Relaxed structures from a DFT study of B on Ge's site next to S on Ge's site in Ge (Fd-3m)

They can include metastable forms and reference structures, such as a clean host or a free molecule. Learned potentials proposed many of the starting structures, and made any amorphous part.

A periodic cell (BGe254S, charge +1), relaxed in HSE06:
256
Lattice="-11.372 11.372 11.372 11.372 -11.372 11.372 11.372 11.372 -11.372" pbc="T T T"
Ge 9.944 9.946 -7.103
Ge 8.528 5.688 -5.689
Ge 11.376 8.526 -5.683
Ge 8.529 11.377 -5.689
Ge 7.107 4.264 -4.266
Ge 9.947 7.106 -4.263
Ge 15.622 7.115 -4.272
Ge 12.79 9.948 -4.254
Ge 7.102 9.95 -4.267
Ge 9.946 12.793 -4.259
Ge 14.215 2.842 -2.842
Ge 5.689 5.691 -2.848
Ge 11.372 5.685 -2.842
Ge 8.528 8.532 -2.845
Ge 14.211 8.528 -2.837
Ge 5.671 11.357 -2.844
Ge 8.522 14.213 -2.84
Ge 1.454 1.389 -1.373
Ge 18.527 1.511 -1.44
Ge 4.276 4.265 -1.422
Ge 9.95 4.264 -1.42
Ge 15.635 4.27 -1.427
Ge 7.107 7.109 -1.421
Ge 12.791 7.106 -1.417
Ge 4.237 9.926 -1.424
Ge 9.947 9.95 -1.419
Ge 1.424 12.794 -1.425
Ge 7.097 12.783 -1.422
Ge 4.265 15.634 -1.425
Ge 8.534 0.001 -0.003
Ge 14.215 0.001 -0.001
Ge 5.696 2.843 0
Ge 11.373 2.842 0.002
Ge 17.053 2.846 -0.003
Ge 2.808 5.665 -0.041
Ge 8.532 5.693 0.002
Ge 14.215 5.685 0.001
Ge 5.667 8.513 -0.002
Ge 11.37 8.53 0.002
Ge 2.842 11.372 -0.001
Ge 8.52 11.366 0.001
Ge 0.001 14.214 0.001
Ge 5.685 14.213 -0.001
Ge 2.842 17.053 -0.003
Ge -0.001 19.891 0
Ge 2.871 -0.028 0.052
S 0.075 2.768 0.076
Ge 12.795 -1.423 1.423
Ge 18.502 -1.391 1.42
Ge 4.301 1.41 1.434
Ge 9.953 1.419 1.424
Ge 15.633 1.425 1.418
Ge 7.112 4.269 1.422
Ge 12.793 4.268 1.425
Ge 4.234 7.085 1.42
Ge 9.949 7.118 1.432
Ge 7.095 9.942 1.424
Ge 1.418 9.954 1.418
Ge -1.425 12.794 1.425
Ge 4.266 12.792 1.423
Ge 9.947 12.79 1.421
Ge 1.424 15.634 1.424
Ge 7.109 15.632 1.419
Ge 4.267 18.469 1.418
Ge 1.433 21.286 1.434
Ge -1.374 1.388 1.455
Ge 1.455 4.217 1.455
Ge 14.215 -2.843 2.847
Ge 19.901 -2.84 2.838
Ge 11.374 -0.005 2.848
Ge 17.058 0.006 2.837
Ge 8.533 2.846 2.842
Ge 14.215 2.844 2.842
Ge -0.041 5.665 2.808
Ge 5.683 5.686 2.838
Ge 11.373 5.695 2.849
Ge 2.836 8.529 2.837
Ge -0.001 11.372 2.842
Ge 5.686 11.372 2.847
Ge 2.848 14.213 2.848
Ge -0.003 17.053 2.842
Ge 5.687 17.052 2.84
Ge 0.051 -0.028 2.872
Ge 5.708 -0.013 2.856
Ge 2.871 2.792 2.872
Ge 8.528 8.544 2.858
Ge 2.856 19.879 2.856
Ge 18.502 1.423 4.234
Ge 15.661 4.267 4.237
Ge 1.42 7.085 4.234
Ge -1.424 9.926 4.237
Ge 12.791 -4.267 4.27
Ge 18.474 -4.261 4.265
Ge 4.267 -1.425 4.268
Ge 9.95 -1.429 4.272
Ge 15.638 -1.42 4.263
Ge 1.433 1.41 4.302
Ge 7.117 1.425 4.268
Ge 12.795 1.42 4.266
Ge -1.423 4.265 4.276
Ge 4.269 4.271 4.269
Ge 9.953 4.268 4.265
Ge 7.104 7.113 4.265
Ge 12.796 7.12 4.273
Ge 4.263 9.949 4.263
Ge 9.948 9.978 4.289
Ge 1.422 12.792 4.266
Ge 7.11 12.796 4.27
Ge -1.425 15.634 4.265
Ge 4.272 15.637 4.272
Ge 1.418 18.469 4.268
Ge 8.516 -5.673 5.672
Ge 14.176 -5.691 5.726
Ge 11.372 -2.854 5.697
Ge 5.686 -2.843 5.686
Ge 17.051 -2.844 5.688
Ge 2.856 -0.013 5.708
Ge 8.535 0.004 5.687
Ge 14.215 -0.004 5.687
Ge -0.001 2.844 5.696
Ge 5.689 2.839 5.689
Ge 11.374 2.844 5.685
Ge 17.073 2.845 5.668
Ge -2.848 5.691 5.69
Ge 2.838 5.686 5.683
Ge 8.527 5.687 5.683
Ge 14.23 5.687 5.671
Ge -0.002 8.513 5.668
Ge 5.687 8.536 5.688
Ge 11.37 8.548 5.702
Ge -2.844 11.357 5.671
Ge 2.847 11.372 5.686
Ge 8.534 11.411 5.726
Ge -0.002 14.213 5.685
Ge 5.697 14.215 5.697
Ge 2.839 17.052 5.687
Ge 7.112 -7.08 7.112
Ge 9.923 -4.269 7.112
Ge 15.625 -4.268 7.111
Ge 7.1 -1.407 7.1
Ge 12.791 -1.427 7.111
Ge 4.267 1.425 7.118
Ge 9.955 1.424 7.109
Ge 15.645 1.419 7.095
Ge -4.266 4.264 7.107
Ge 1.422 4.269 7.113
Ge 7.108 4.268 7.109
Ge 12.804 4.266 7.097
Ge -1.421 7.109 7.107
Ge 4.265 7.113 7.105
Ge 9.951 7.108 7.106
Ge 1.424 9.942 7.095
Ge -4.268 9.95 7.102
Ge 7.111 9.962 7.111
Ge -1.423 12.783 7.097
Ge 4.27 12.796 7.111
Ge 1.419 15.632 7.109
Ge 12.704 -7.089 7.155
Ge 5.671 -5.673 8.516
Ge 14.176 -2.883 8.534
Ge 8.516 -2.828 8.516
Ge -0.003 0.001 8.534
Ge 5.687 0.004 8.535
Ge 11.373 0 8.53
Ge 2.842 2.846 8.534
Ge 8.529 2.843 8.53
Ge 14.221 2.842 8.52
Ge -5.689 5.688 8.528
Ge 0.002 5.693 8.532
Ge 5.683 5.687 8.527
Ge 11.374 5.683 8.522
Ge -2.845 8.532 8.528
Ge 2.858 8.544 8.529
Ge 8.524 8.525 8.524
Ge -5.689 11.377 8.529
Ge 0.001 11.366 8.52
Ge 5.725 11.411 8.534
Ge -2.84 14.213 8.523
Ge 14.18 -8.488 8.55
Ge 8.632 -8.336 8.632
Ge 11.179 -5.789 8.632
Ge 11.33 11.407 8.55
B 9.634 -6.792 9.635
Ge 7.112 -4.269 9.923
Ge 12.704 -4.312 9.932
Ge 9.945 -1.42 9.945
Ge -4.264 7.106 9.948
Ge 1.432 7.118 9.95
Ge 12.794 7.102 9.947
Ge -7.103 9.946 9.944
Ge 9.95 9.938 9.95
Ge -1.419 9.95 9.947
Ge 4.288 9.978 9.949
Ge -4.26 12.793 9.947
Ge 1.421 12.79 9.947
Ge 4.272 -1.429 9.95
Ge 1.424 1.419 9.953
Ge 7.109 1.424 9.955
Ge -1.421 4.264 9.951
Ge 4.265 4.268 9.953
Ge 9.951 4.265 9.952
Ge 7.106 7.108 9.951
Ge 8.632 -5.789 11.179
Ge 8.55 11.407 11.331
Ge 5.697 -2.855 11.372
Ge 11.369 -2.838 11.369
Ge 2.848 -0.005 11.374
Ge 8.529 0 11.373
Ge 0.001 2.842 11.373
Ge 5.685 2.844 11.374
Ge -2.842 5.685 11.373
Ge 2.849 5.695 11.373
Ge 8.522 5.683 11.374
Ge -5.683 8.526 11.376
Ge 0.002 8.53 11.371
Ge 5.702 8.548 11.37
Ge 7.155 -7.089 12.704
Ge 9.932 -4.312 12.704
Ge 4.27 -4.267 12.791
Ge 1.422 -1.423 12.795
Ge 7.11 -1.427 12.791
Ge 4.266 1.42 12.795
Ge 1.424 4.268 12.793
Ge 7.097 4.266 12.804
Ge -1.417 7.106 12.791
Ge 4.273 7.12 12.796
Ge 9.946 7.102 12.794
Ge -4.255 9.948 12.79
Ge 8.55 -8.488 14.18
Ge 5.725 -5.691 14.176
Ge 8.534 -2.883 14.176
Ge 2.847 -2.843 14.215
Ge -0.001 0.001 14.215
Ge 5.686 -0.004 14.215
Ge -2.843 2.842 14.215
Ge 2.842 2.844 14.215
Ge 8.52 2.842 14.221
Ge 0.001 5.685 14.215
Ge 5.671 5.687 14.23
Ge -2.837 8.528 14.212
Ge 7.111 -4.268 15.626
Ge 4.263 -1.42 15.639
Ge 1.418 1.425 15.633
Ge 7.095 1.419 15.645
Ge -1.427 4.27 15.635
Ge -4.272 7.115 15.623
Ge 4.237 4.267 15.661
Ge 5.687 -2.844 17.052
Ge 2.837 0.006 17.058
Ge -0.003 2.846 17.053
Ge 5.667 2.845 17.074
Ge 4.265 -4.261 18.474
Ge 1.42 -1.391 18.503
Ge 4.234 1.423 18.503
Ge -1.44 1.511 18.527
Ge 2.838 -2.84 19.901

A periodic cell (BGe254S, net moment 1 μB), relaxed in HSE06:
256
Lattice="-11.372 11.372 11.372 11.372 -11.372 11.372 11.372 11.372 -11.372" pbc="T T T"
Ge 8.519 14.213 -8.518
Ge 7.112 7.104 -7.103
Ge 9.952 9.934 -7.118
Ge 7.091 12.792 -7.091
Ge 8.532 5.682 -5.682
Ge 5.685 8.53 -5.685
Ge 11.373 8.506 -5.704
Ge 8.523 11.36 -5.691
Ge 7.109 4.266 -4.26
Ge 4.262 7.112 -4.259
Ge 9.947 7.109 -4.262
Ge 15.634 7.103 -4.269
Ge 12.793 9.939 -4.275
Ge 7.094 9.957 -4.258
Ge 9.946 12.787 -4.268
Ge 7.098 15.634 -4.26
Ge 11.37 11.364 -2.85
Ge 8.534 2.845 -2.842
Ge 5.683 5.688 -2.84
Ge 11.372 5.687 -2.843
Ge 17.055 5.684 -2.845
Ge 2.839 8.535 -2.836
Ge 8.52 8.534 -2.842
Ge 5.664 11.382 -2.838
Ge 8.522 14.211 -2.843
Ge 5.675 17.053 -2.837
Ge 1.424 1.422 -1.42
Ge 7.112 1.425 -1.42
Ge 18.478 1.422 -1.423
Ge 4.263 4.265 -1.419
Ge 9.95 4.269 -1.419
Ge 15.635 4.262 -1.422
Ge 1.417 7.11 -1.418
Ge 7.086 7.127 -1.418
Ge 12.794 7.108 -1.42
Ge 4.205 10.004 -1.411
Ge 9.945 9.952 -1.421
Ge 7.094 12.798 -1.419
Ge 4.238 15.637 -1.422
Ge 1.44 18.487 -1.438
Ge 2.844 -0.001 0.003
Ge 19.903 0.002 0
Ge 0.002 2.843 0.006
Ge 5.686 2.842 0.001
Ge 11.374 2.838 0
Ge 17.058 2.842 0.001
Ge 2.841 5.687 0.003
Ge 8.518 5.696 -0.002
Ge 14.22 5.689 0.001
Ge 0.001 8.535 0.005
Ge 11.368 8.53 -0.002
Ge 5.65 8.562 -0.003
Ge 8.521 11.376 -0.003
Ge 2.751 11.455 -0.006
Ge 5.665 14.216 -0.001
Ge 2.757 16.988 0.002
Ge 1.197 15.46 1.228
Ge -1.276 12.919 1.296
Ge 12.796 -1.425 1.424
Ge -1.424 1.423 1.429
Ge 4.267 1.421 1.427
Ge 9.948 1.415 1.421
Ge 15.639 1.416 1.422
Ge 1.431 4.264 1.434
Ge 7.106 4.266 1.422
Ge 12.796 4.263 1.421
Ge -1.418 7.107 1.422
Ge 4.26 7.112 1.423
Ge 9.946 7.109 1.421
Ge 1.418 9.963 1.427
Ge 7.096 9.956 1.42
Ge 12.79 9.951 1.419
Ge 4.239 12.795 1.42
Ge 7.094 15.635 1.418
Ge -1.371 18.446 1.42
Ge 4.209 18.435 1.406
Ge 1.42 21.316 1.421
Ge 14.22 -2.843 2.845
Ge 0.001 -0.003 2.842
Ge 5.685 -0.003 2.849
Ge 11.373 0.001 2.847
Ge 17.057 -0.006 2.847
Ge 8.531 2.844 2.841
Ge 14.216 2.841 2.845
Ge 0 5.684 2.847
Ge 5.688 5.689 2.843
Ge 11.373 5.688 2.84
Ge -2.837 8.525 2.849
Ge 2.839 8.533 2.841
Ge 8.525 8.535 2.839
Ge -0.012 11.41 2.806
Ge 5.673 11.378 2.838
Ge -2.783 14.171 2.821
Ge 2.751 14.221 2.76
Ge 8.521 14.218 2.839
Ge 0.022 16.98 2.806
Ge 5.664 17.054 2.833
Ge 2.836 19.888 2.84
Ge 8.523 -2.837 2.855
Ge 2.861 2.843 2.863
Ge -1.417 9.974 4.242
Ge 9.947 9.974 4.241
Ge 4.205 15.627 4.211
Ge 1.417 18.443 4.237
Ge 12.793 -4.254 4.276
Ge 4.26 -1.43 4.262
Ge 9.952 -1.41 4.281
Ge 15.632 -1.419 4.273
Ge 1.424 1.419 4.268
Ge 7.116 1.422 4.27
Ge 12.792 1.422 4.271
Ge -1.424 4.263 4.268
Ge 4.295 4.267 4.293
Ge 9.954 4.264 4.262
Ge 15.645 4.265 4.256
Ge -4.262 7.106 4.266
Ge 1.423 7.109 4.265
Ge 7.106 7.109 4.265
Ge 12.799 7.112 4.256
Ge 4.261 9.951 4.264
Ge -4.239 12.785 4.253
Ge 1.418 12.788 4.252
Ge 7.096 12.796 4.259
Ge -1.428 15.632 4.264
Ge 14.216 -5.683 5.689
Ge 5.685 -2.844 5.686
Ge 11.373 -2.825 5.709
Ge 2.848 -0.002 5.686
Ge 8.531 0.021 5.712
Ge 14.208 0.003 5.699
Ge -0.002 2.84 5.687
Ge 5.736 2.841 5.73
Ge 17.028 2.84 5.711
Ge 11.383 2.861 5.692
Ge -2.848 5.682 5.69
Ge 2.846 5.685 5.689
Ge 8.55 5.701 5.682
Ge 14.228 5.695 5.673
Ge -5.682 8.529 5.686
Ge -0.002 8.542 5.673
Ge 5.686 8.531 5.684
Ge 11.387 8.564 5.651
Ge -2.837 11.366 5.69
Ge 2.839 11.374 5.682
Ge 8.525 11.376 5.681
Ge -5.666 14.214 5.675
Ge 0.001 14.21 5.68
Ge 5.65 14.218 5.653
Ge 2.839 17.051 5.68
Ge 12.794 -7.108 7.107
Ge 9.947 -4.267 7.106
Ge 7.111 -1.425 7.111
Ge 12.789 -1.394 7.144
Ge 4.273 1.422 7.114
Ge 10.001 1.424 7.141
Ge 1.42 4.264 7.108
Ge 12.812 4.282 7.1
Ge -7.103 7.11 7.106
Ge -1.424 7.116 7.099
Ge 4.268 7.108 7.107
Ge 9.968 7.15 7.065
Ge -4.262 9.95 7.109
Ge 1.423 9.95 7.106
Ge 7.106 9.95 7.106
Ge -7.095 12.797 7.101
Ge -1.418 12.794 7.108
Ge 4.26 12.792 7.103
Ge 9.946 12.795 7.106
Ge 1.417 15.633 7.105
Ge 7.086 15.633 7.088
Ge 15.581 1.437 7.152
Ge 7.176 4.293 7.17
Ge 11.372 -5.686 8.529
Ge 2.844 -2.846 8.527
Ge 8.531 -2.847 8.533
Ge 5.689 -0.006 8.53
Ge 2.841 2.841 8.529
Ge -0.003 5.693 8.523
Ge 5.682 5.679 8.536
Ge 11.418 5.764 8.451
Ge -8.516 8.542 8.521
Ge -2.848 8.525 8.533
Ge 2.846 8.526 8.53
Ge 8.55 8.533 8.514
Ge -5.678 11.378 8.529
Ge 0 11.368 8.531
Ge 5.688 11.372 8.526
Ge -8.524 14.214 8.526
Ge 2.841 14.213 8.528
Ge 8.518 14.217 8.519
Ge 11.394 0.037 8.607
Ge 8.552 2.779 8.625
Ge 14.129 2.841 8.599
Ge 9.95 -7.11 9.946
Ge 7.109 -4.268 9.949
Ge 1.418 1.418 9.947
Ge -1.427 4.272 9.943
Ge 7.176 7.045 9.923
Ge 4.295 9.922 9.948
Ge -7.099 9.959 9.95
Ge 4.267 -1.425 9.954
Ge 9.944 -1.421 9.955
Ge 7.098 1.376 10.014
Ge 4.261 4.257 9.958
Ge -4.274 7.104 9.953
Ge 1.42 7.107 9.951
Ge -1.424 9.947 9.952
Ge 9.954 9.953 9.952
Ge 1.431 12.781 9.952
Ge 12.569 1.615 10.127
S 10.011 3.941 10.274
Ge 8.534 -5.687 11.371
Ge 5.706 -2.832 11.374
Ge 2.839 -0.003 11.37
Ge 8.589 0.022 11.416
Ge 5.669 2.83 11.386
B 11.259 2.812 11.403
Ge -0.003 2.852 11.363
Ge 8.552 5.591 11.436
Ge -2.85 5.687 11.376
Ge 2.841 5.686 11.375
Ge -5.716 8.504 11.375
Ge -0.002 8.528 11.375
Ge 5.736 8.485 11.375
Ge 11.383 8.523 11.354
Ge -2.853 11.361 11.375
Ge 2.861 11.352 11.372
Ge 7.112 -7.109 12.79
Ge 4.277 -4.257 12.79
Ge 7.133 -1.409 12.802
Ge -1.427 1.434 12.781
Ge 4.253 1.409 12.806
Ge 7.098 4.202 12.839
Ge 1.418 4.268 12.797
Ge -1.426 7.111 12.8
Ge 4.273 7.101 12.793
Ge -4.281 9.935 12.795
Ge 7.117 9.946 12.793
Ge 5.694 -5.686 14.209
Ge 2.848 -2.84 14.208
Ge -0.002 0.018 14.198
Ge 5.693 -0.004 14.219
Ge 2.839 2.846 14.218
Ge -0.002 5.694 14.223
Ge 5.689 5.686 14.221
Ge 8.531 8.503 14.194
Ge 4.267 -1.422 15.638
Ge 1.418 1.424 15.636
Ge -1.427 4.265 15.635
Ge 4.267 4.261 15.641
Ge -4.278 7.102 15.63
Ge 2.848 0.007 17.055
Ge -0.004 2.845 17.058
Ge -2.852 5.686 17.054
Ge 1.427 -1.413 18.475
Ge 0.001 0.004 19.899

A periodic cell (BGe254S, charge +1), relaxed in r2SCAN:
256
Lattice="-11.352 11.352 11.352 11.352 -11.352 11.352 11.352 11.352 -11.352" pbc="T T T"
Ge 9.926 9.927 -7.09
Ge 8.513 5.678 -5.679
Ge 11.356 8.51 -5.673
Ge 8.514 11.356 -5.679
Ge 7.094 4.257 -4.259
Ge 9.93 7.093 -4.256
Ge 15.595 7.102 -4.265
Ge 7.089 9.933 -4.26
Ge 9.929 12.771 -4.252
Ge 12.767 9.93 -4.247
Ge 14.189 2.837 -2.838
Ge 5.679 5.681 -2.843
Ge 11.352 5.675 -2.837
Ge 8.513 8.517 -2.84
Ge 14.186 8.513 -2.832
Ge 5.66 11.337 -2.839
Ge 11.349 11.353 -2.834
Ge 8.507 14.188 -2.835
Ge 1.454 1.383 -1.376
Ge 18.494 1.508 -1.438
Ge 4.268 4.258 -1.42
Ge 9.932 4.256 -1.418
Ge 15.607 4.262 -1.424
Ge 7.094 7.096 -1.419
Ge 12.768 7.093 -1.415
Ge 4.229 9.909 -1.421
Ge 9.929 9.932 -1.417
Ge 1.422 12.772 -1.423
Ge 7.084 12.76 -1.42
Ge 4.257 15.606 -1.422
Ge 2.866 -0.029 0.049
Ge 8.518 0.001 -0.003
Ge 14.19 0.001 -0.001
Ge 5.685 2.838 -0.001
Ge 11.353 2.836 0.001
Ge 17.023 2.841 -0.003
Ge 2.803 5.656 -0.041
Ge 8.517 5.683 0.002
Ge 14.189 5.675 0.001
Ge 5.658 8.499 -0.003
Ge 11.35 8.515 0.002
Ge 8.505 11.346 0.001
Ge 2.837 11.352 -0.001
Ge 0.001 14.189 0.001
Ge 5.674 14.188 -0.002
Ge 2.837 17.023 -0.003
Ge -0.001 19.856 -0.001
S 0.071 2.766 0.071
Ge 12.772 -1.421 1.42
Ge 18.468 -1.389 1.417
Ge 4.292 1.407 1.43
Ge 9.934 1.416 1.421
Ge 15.605 1.422 1.415
Ge 7.099 4.261 1.419
Ge 12.77 4.261 1.422
Ge 4.227 7.073 1.417
Ge 9.931 7.105 1.429
Ge 1.415 9.937 1.415
Ge 7.082 9.924 1.421
Ge -1.423 12.772 1.422
Ge 4.258 12.769 1.42
Ge 9.929 12.768 1.418
Ge 1.421 15.607 1.421
Ge 7.096 15.604 1.416
Ge 4.259 18.437 1.415
Ge 1.43 21.249 1.43
Ge -1.377 1.383 1.455
Ge 1.454 4.214 1.455
Ge 14.19 -2.839 2.841
Ge 11.354 -0.005 2.843
Ge 17.027 0.006 2.831
Ge 8.518 2.841 2.837
Ge 14.19 2.839 2.837
Ge -0.041 5.656 2.803
Ge 5.673 5.676 2.833
Ge 11.352 5.685 2.844
Ge 2.831 8.515 2.832
Ge -0.002 11.352 2.837
Ge 5.676 11.352 2.841
Ge 2.842 14.188 2.843
Ge -0.003 17.023 2.837
Ge 5.676 17.021 2.834
Ge 0.049 -0.029 2.866
Ge 5.697 -0.013 2.851
Ge 2.866 2.788 2.866
Ge 8.513 8.529 2.852
Ge 2.85 19.844 2.851
Ge 18.468 1.42 4.227
Ge 15.633 4.259 4.229
Ge 1.417 7.073 4.227
Ge -1.422 9.909 4.229
Ge 12.768 -4.26 4.262
Ge 18.441 -4.254 4.257
Ge 4.26 -1.422 4.26
Ge 9.932 -1.427 4.264
Ge 15.61 -1.418 4.255
Ge 1.43 1.407 4.293
Ge 7.104 1.422 4.26
Ge 12.772 1.418 4.258
Ge -1.421 4.258 4.268
Ge 4.262 4.264 4.262
Ge 9.935 4.26 4.257
Ge 7.091 7.1 4.257
Ge 12.773 7.107 4.265
Ge 4.255 9.931 4.255
Ge 9.93 9.96 4.281
Ge 1.42 12.769 4.258
Ge 7.097 12.773 4.262
Ge -1.423 15.606 4.257
Ge 4.264 15.609 4.264
Ge 1.415 18.437 4.26
Ge 8.501 -5.664 5.662
Ge 14.151 -5.681 5.715
Ge 5.676 -2.839 5.676
Ge 11.352 -2.849 5.687
Ge 17.021 -2.839 5.677
Ge 2.85 -0.013 5.697
Ge 8.52 0.003 5.677
Ge 14.19 -0.004 5.676
Ge -0.001 2.838 5.686
Ge 5.679 2.834 5.679
Ge 11.354 2.839 5.674
Ge 17.043 2.84 5.658
Ge -2.843 5.681 5.679
Ge 2.833 5.676 5.673
Ge 8.512 5.677 5.673
Ge 14.204 5.676 5.661
Ge -0.003 8.499 5.658
Ge 5.677 8.521 5.677
Ge 11.349 8.532 5.691
Ge -2.839 11.337 5.661
Ge 2.841 11.352 5.676
Ge 8.519 11.391 5.715
Ge -0.002 14.188 5.674
Ge 5.686 14.19 5.687
Ge 2.834 17.021 5.677
Ge 7.099 -7.069 7.099
Ge 12.681 -7.076 7.142
Ge 9.907 -4.262 7.099
Ge 15.597 -4.26 7.098
Ge 7.087 -1.405 7.087
Ge 12.768 -1.425 7.098
Ge 4.259 1.422 7.105
Ge 9.937 1.422 7.096
Ge 15.617 1.416 7.082
Ge -4.259 4.257 7.094
Ge 1.419 4.261 7.1
Ge 7.096 4.26 7.096
Ge 12.781 4.258 7.084
Ge -1.419 7.096 7.094
Ge 4.257 7.1 7.092
Ge 9.933 7.095 7.093
Ge -4.26 9.933 7.089
Ge 1.421 9.924 7.082
Ge 7.098 9.944 7.098
Ge -1.42 12.76 7.084
Ge 4.262 12.773 7.098
Ge 1.416 15.604 7.096
Ge 14.155 -8.473 8.533
Ge 5.662 -5.664 8.501
Ge 14.151 -2.878 8.519
Ge 8.501 -2.824 8.501
Ge 5.676 0.003 8.52
Ge 11.352 0 8.514
Ge 2.837 2.841 8.518
Ge 8.514 2.837 8.515
Ge 14.196 2.837 8.505
Ge -5.68 5.678 8.513
Ge 0.002 5.683 8.517
Ge 5.672 5.677 8.512
Ge 11.354 5.673 8.507
Ge -2.84 8.517 8.513
Ge 2.852 8.529 8.513
Ge 8.508 8.51 8.509
Ge 14.185 8.516 8.514
Ge 0 11.346 8.505
Ge -5.679 11.356 8.514
Ge 5.715 11.391 8.519
Ge 11.311 11.386 8.533
Ge -2.835 14.188 8.507
Ge 8.619 -8.32 8.619
Ge 11.157 -5.782 8.619
B 9.616 -6.779 9.617
Ge 7.099 -4.262 9.907
Ge 12.681 -4.305 9.914
Ge 4.264 -1.427 9.932
Ge 9.927 -1.418 9.928
Ge 1.421 1.416 9.935
Ge 7.096 1.422 9.937
Ge -1.418 4.256 9.933
Ge 4.257 4.26 9.935
Ge 9.934 4.257 9.934
Ge -4.256 7.093 9.93
Ge 1.429 7.105 9.932
Ge 7.093 7.095 9.933
Ge 12.771 7.09 9.929
Ge -7.09 9.927 9.926
Ge -1.417 9.932 9.93
Ge 9.931 9.921 9.932
Ge 4.281 9.96 9.931
Ge -4.253 12.771 9.929
Ge 1.418 12.768 9.929
Ge 8.619 -5.782 11.158
Ge 11.349 -2.834 11.349
Ge 5.691 8.532 11.349
Ge 8.533 11.386 11.311
Ge 5.686 -2.849 11.352
Ge 2.842 -0.005 11.354
Ge 8.514 0 11.352
Ge 0.001 2.836 11.353
Ge 5.674 2.839 11.354
Ge -2.838 5.675 11.352
Ge 2.844 5.685 11.353
Ge 8.507 5.673 11.354
Ge -5.673 8.51 11.356
Ge 0.002 8.515 11.35
Ge 7.142 -7.076 12.681
Ge 9.914 -4.305 12.681
Ge 4.262 -4.26 12.768
Ge 1.42 -1.421 12.772
Ge 7.097 -1.425 12.768
Ge 4.258 1.418 12.772
Ge 1.422 4.261 12.77
Ge 7.084 4.258 12.781
Ge -1.415 7.093 12.768
Ge 4.265 7.107 12.773
Ge 9.929 7.09 12.771
Ge -4.248 9.93 12.767
Ge 8.533 -8.473 14.155
Ge 5.715 -5.681 14.151
Ge 8.519 -2.878 14.151
Ge 2.841 -2.839 14.19
Ge -0.002 0.001 14.19
Ge 5.676 -0.004 14.19
Ge -2.838 2.837 14.19
Ge 2.837 2.839 14.19
Ge 8.505 2.837 14.196
Ge 0 5.675 14.19
Ge 5.66 5.676 14.204
Ge -2.832 8.513 14.186
Ge 8.514 8.516 14.185
Ge 7.098 -4.26 15.598
Ge 4.255 -1.418 15.61
Ge 1.415 1.422 15.605
Ge 7.082 1.416 15.617
Ge -1.425 4.262 15.607
Ge 4.229 4.259 15.633
Ge -4.265 7.102 15.595
Ge 5.677 -2.839 17.021
Ge 2.831 0.006 17.027
Ge -0.003 2.841 17.023
Ge 5.658 2.84 17.043
Ge 4.257 -4.254 18.441
Ge 1.417 -1.389 18.469
Ge 4.227 1.42 18.469
Ge -1.438 1.508 18.494
